## Sr₂Ca₂Mg₂P₂BiSb in Cm
r²SCAN results
direction-averaged hole mass m_h (harmonic mean): 0.411 m₀

## Sc₂In₂P₃F₃ in C2, +3% uniaxial strain along [010]
r²SCAN results
direction-averaged hole mass m_h (harmonic mean): 1.321 m₀
E_strained − E_unstrained: 2.550 meV/atom
uniaxial stress (+ tensile, − compressive): 1.442 GPa

## HfSnGe₂O₈ in C2/m
r²SCAN results
direction-averaged hole mass m_h (harmonic mean): 1.513 m₀
isotropic shear modulus μ (Hill approximation): 121.2 GPa
Hill Young's modulus E_H: 310.6 GPa
polycrystalline Poisson's ratio ν (Hill average): 0.281
longitudinal sound speed in the polycrystalline material: 7.385 km/s

## CsNa2SbSe4 in I-42m, +1.6% uniaxial strain along [100]
mBEEF results
direction-averaged hole mass m_h (harmonic mean): 3.342 m₀
E_strained − E_unstrained: 0.528 meV/atom
uniaxial stress (+ tensile, − compressive): 0.370 GPa

## SiH3Cl in Cmc21
r2SCAN+D3(BJ) results
remark: doubtful
direction-averaged hole mass m_h (harmonic mean): 1.589 m₀

## C16H11ClO in P1, -0.5% biaxial strain in the (001) plane
r2SCAN+D3(BJ) results
direction-averaged hole mass m_h (harmonic mean): 2.549 m₀
E_strained − E_unstrained: 0.016 meV/atom
direction-averaged in-plane stress σ_ip (positive for tension): -0.087 GPa

## RbIF in I4/mmm
TM results
direction-averaged hole mass m_h (harmonic mean): 1.157 m₀

## Pb2AlNbO6 in Fm-3m
r²SCAN results
direction-averaged hole mass m_h (harmonic mean): 0.454 m₀
isotropic shear modulus μ (Hill approximation): 99.56 GPa
Hill Young's modulus E_H: 254.2 GPa
elastic constant C11: 294.7 GPa
elastic constant C12: 137.1 GPa

## CdZn5STe3Se2 in Pm, on the lattice of MgZn5STe3Se2
GGA-PBEsol results
direction-averaged hole mass m_h (harmonic mean): 0.221 m₀

## C₂H₈ClNOGe in P1̄, at 3 GPa
rVV10 results
direction-averaged hole mass m_h (harmonic mean): 2.226 m₀

## MgPb₄SSe₄ in I4/m, -1% biaxial strain in the (001) plane
r²SCAN results
direction-averaged hole mass m_h (harmonic mean): 0.220 m₀

## Li2Lu2Pd2PbSi in R3m
mTASK results
direction-averaged hole mass m_h (harmonic mean): 0.167 m₀